According to PBEsol, YMn6Sn5Ge (space group P-6m2) (remark: doubtful: it includes the strain energy of another functional's geometry) has a formation energy referenced to the P6/mmm phases of YMn6Sn6 and YMn6Ge6 of 24.25 meV/atom.